First-principles data

r2SCAN run on PtMgTeO6 [P-31c, no. 163] finished: lattice contribution to the thermal conductivity along a at 300 K (Boltzmann transport, r2SCAN functional) = 22.92 W/mK, phonon thermal conductivity along b at 300 K from r²SCAN Boltzmann transport calculations = 22.92 W/mK, c-axis lattice thermal conductivity at 300 K from the Boltzmann transport equation with r2SCAN = 5.83 W/mK, phonon mean free path at 50% cumulative lattice thermal conductivity at 300 K (BTE, r2SCAN) = 56.6 nm, isotope-pure κ_ph at T = 300 K, averaged over directions (BTE, r2SCAN) = 17.66 W/mK, four-phonon contribution to the total scattering rate of heat-carrying phonons at 300 K (BTE, r2SCAN) = 4.1 %
r2SCAN run on V2ZrCrO6 [Ibca, no. 73] (remark: without scattering by spins) finished: lattice contribution to the thermal conductivity along a at 300 K (Boltzmann transport, r2SCAN functional) = 5.35 W/mK, phonon thermal conductivity along b at 300 K from r²SCAN Boltzmann transport calculations = 5.25 W/mK, c-axis lattice thermal conductivity at 300 K from the Boltzmann transport equation with r2SCAN = 5.98 W/mK, isotope-pure κ_ph at T = 300 K, averaged over directions (BTE, r2SCAN) = 5.55 W/mK, lattice thermal conductivity along the most conductive direction at 300 K (BTE, r2SCAN) = 5.98 W/mK